DFT results

Task: estimate the HSE06 result for HfRu3B (Pm-3m).
Answer: cell volume per atom 13.5 Å³/atom

Q: What does r²SCAN+D3(BJ) give for VO4 (C2/c)?
A: The cell volume per atom is 11.5 Å³/atom.